Calculations on In2SiS3 (P-1) with r2SCAN+rVV10 shifted to the HSE06 gap yield a refractive index at long wavelengths of 2.84, an electronic permittivity of 8.05, a refractive index at 589 nm of 3.45, a birefringence at long wavelengths of 0.309, a birefringence at 589 nm of 0.737 and an onset of direct absorption at 1 per μm of 2.10 eV.
Calculations on the Fe-Co-Ir compound FeCoIr2 (P4/mmm) with r²SCAN yield a unscreened plasma energy of free electrons of 4.33 eV, a plasmonic quality −ε1/ε2 at 633 nm of 0.32, a sunlight absorbed by an opaque piece of 29 %, a daylight through a 10 nm film of 9 % and a mean interband ε2 from 800 to 2500 nm of 72.